* Mg3Au2In (Pmc21): DFT-r2SCAN reflectance at a wavelength of 450 nm 74 %, reflectance at a wavelength of 550 nm 72 %, reflectance at a wavelength of 633 nm 79 %, reflectance at a wavelength of 650 nm 80 %